When the (1 0 0) face of Nb4CrN5 (I4/m) (13.7 Å slab) is calculated with DFT-PBEsol, the calculated electronic band gap is 0.00 eV.
We ran DFT-PBEsol on Sc5HfZn6 (Cmmm) and found that its calculated electronic band gap is 0.00 eV.
When the (110) surface of Cs2RbGaF6 (Fm-3m) (12.9 Å film) is calculated with HISS, the calculated electronic band gap is 7.95 eV.
We ran HISS+SOC on the (1 0 0) face of SrZnBiSb (I4/mmm) (11.2 Å slab) and found that its calculated electronic band gap is 0.00 eV.
We ran DFT-HSE06 on a (001)-oriented slab of RuGaO4 (~8 Å thick ({101} of the parent tetragonal lattice), outermost O replaced by S) and found that its calculated electronic band gap is 0.00 eV.
When the (100) surface of Pd3Bi (Pmma) (16.4 Å film) is calculated with HSE12, the calculated electronic band gap is 0.00 eV.
We ran DFT-HSE06 on a (110) film of ZrAuGa (about 13 Å thick, with In for the outermost Ga) and found that its calculated electronic band gap is 0.00 eV.
When BaHfSe3 (Cmcm) is calculated with HISS+SOC, the calculated electronic band gap is 1.27 eV.
We ran LDA (VWN) on Sc4BiTe3 (Cmmm) and found that its calculated electronic band gap is 0.00 eV.
We ran PBE0 on MgZn2Se2S (Cm) and found that its calculated electronic band gap is 3.69 eV.
When Li2SiS3 (Imm2) is calculated with DFT-HSE06, the calculated electronic band gap is 2.63 eV.
When AlB2-type tantalum diboride is calculated with rev-vdW-DF2, the calculated electronic band gap is 0.00 eV. When it is measured, the band gap is 0 eV (metallic, no gap).